GGA-PBE predicts that a (10-10) slab of HfSiO$_4$ (hafnium silicate) (P6$_3$mc) (5.1 Å thick layer) has an electron affinity (EA) of 3.13 eV. r²SCAN+D4 gives a two-dimensional crystal of BiSbSeTe$_2$ (C2/m) (2-layer-thick film) an electron affinity (EA) of 4.40 eV. r²SCAN+rVV10 gives a two-dimensional crystal of alpha-tin monosulfide (2-layer-thick film) an electron affinity (EA) of 3.30 eV. Experiment gives SnS (Pnma) an electron affinity of 3.65 eV (single crystal, 300 K, XPS and IPES). PBE+D3(BJ) predicts that a two-dimensional crystal of Ga$_4$Te$_2$SeS (Cm) (3-layer-thick film) (remark: doubtful) has an electron affinity (EA) of 4.22 eV. GGA-PBE predicts that Hg$_2$PBr (11-20) (R3m) (6.5 Å thick layer) has an electron affinity (EA) of 3.92 eV. GGA-PBE predicts that GeSi$_2$ (010) (Imma) (17.5 Å film with H-terminated surfaces) has an electron affinity (EA) of 3.69 eV. GGA-PBEsol gives the (11-20) surface of AlH3 (R-3c) (8.8 Å film) an electron affinity (EA) of 4.35 eV. PBE0@PBE predicts that Mg$_3$Zn$_2$O$_5$ (001) (Immm) (7.5 Å thick layer) has an electron affinity (EA) of 2.52 eV. HSEsol predicts that a (111) slab of cuprite (cuprous oxide) (7.3 Å thick layer) has an electron affinity (EA) of 3.84 eV. Experiment gives Cu2O (cuprite, Pn-3m) an electron affinity of 3.1 eV (300 K, approximate value). LDA gives CdZnSb$_3$I (010) (Cc) (15.0 Å thick layer) an electron affinity (EA) of 4.58 eV. r²SCAN gives the (010) surface of ZnGeN2 (P21/c) (9.6 Å film) an electron affinity (EA) of 4.24 eV. PBE+D3(BJ) gives GeSiO$_4$ (100) (Pmn2$_1$) (5.6 Å thick layer) an electron affinity (EA) of 5.39 eV. GGA-PBEsol predicts that In$_2$PSb (11-20) (R3m) (4.4 Å thick layer) has an electron affinity (EA) of 3.48 eV. GGA-PBE predicts that InGaO$_3$ (0001) (R-3) (14.1 Å thick layer) has an electron affinity (EA) of 4.32 eV. PBE+D3(BJ) gives a two-dimensional crystal of Hf$_3$SSe$_5$ (Cm) (2-layer-thick film) an electron affinity (EA) of 5.03 eV. GGA-PBEsol gives PbCl2-type calcium fluoride (010) (5.3 Å thick layer) an electron affinity (EA) of 1.54 eV. SCAN gives tetragonal rutile tin dioxide (001) (6.4 Å thick layer) an electron affinity (EA) of 6.03 eV. In experiments on SnO2 (rutile, P42/mnm), the electron affinity is 4.5 eV (approximate, from conduction band minimum versus vacuum). rev-vdW-DF2 predicts that a two-dimensional crystal of BN (boron nitride) (Fmm2) (4-layer-thick film) has an electron affinity (EA) of 2.20 eV. Experiment gives BN (cubic, F-43m) an electron affinity of -0.3 eV. HSE06@PBE gives Mg$_2$ZnO$_3$ (100) (P2$_1$/m) (5.1 Å thick layer) an electron affinity (EA) of 5.10 eV. HSE06@PBE gives a (11-20) slab of ZnSiN$_2$ (zinc silicon nitride) (R3m) (9.2 Å thick layer) an electron affinity (EA) of 3.95 eV. r²SCAN gives the Sn$_2$KAsBr$_2$ (11$\bar{2}$0) surface (P$\bar{6}$m2) (6.3-Å-thick slab) an electron affinity (EA) of 4.13 eV. GGA-PBE gives hexagonal-diamond germanium (0001) (10.0 Å film with H-terminated surfaces) an electron affinity (EA) of 4.28 eV. GGA-PBEsol gives SnSiO$_4$ (110) (C222$_1$) (10.2 Å thick layer) an electron affinity (EA) of 5.89 eV. GGA-PBE predicts that In$_5$As$_3$Sb$_2$ (100) (Imm2) (6.8 Å thick layer) has an electron affinity (EA) of 4.30 eV.